amorphous InGaZnO4, Zn atom (bonded to 3 O and 1 H; to 4 O without the defect; 1.65 Å from the defect) at an O vacancy holding one H (charge -1; as H on metal; the missing O was bonded to 3 In and 1 Zn; nearest metals Zn at 1.6 Å, In at 2.0 Å, In at 2.3 Å, In at 2.5 Å and Ga at 3.6 Å) / r2SCAN (remark: such values missed their lab check; a learned potential made the glass; metals trap two of the electrons, and in HSE06 such forms are almost never as stable as charge +1) / quadrupole coupling C_Q of ⁶⁷Zn 11.1 MHz / field-gradient asymmetry η 0.78